DFT results

compound; system; method; remark; molecular E_ads, negative for exothermic adsorption [eV]
amorphous SiO2 with 4.1 OH per nm²; "bis(hexafluoroacetylacetonato)copper adsorbed on a full inhibitor layer of (dimethylamino)trimethylsilane (bound by SiMe3(NMe2) + H* → SiC3H9* + C2H7N; 2.8 per nm²), less one molecule per cell,, 1.45 nm² cell"; optB88-vdW//r²SCAN+rVV10; "not checked against measurements; one patch of a glass that a learned potential made; the slab has a lower form"; -1.30
pristine Cu(111); "triethylaluminium adsorbed on a full inhibitor layer of butanethiol (bound by BuSH → C4H9S* + ½ H2; 6.1 per nm²), in-plane cell area 1.48 nm²"; rev-vdW-DF2//r²SCAN+rVV10; not checked against measurements; -0.46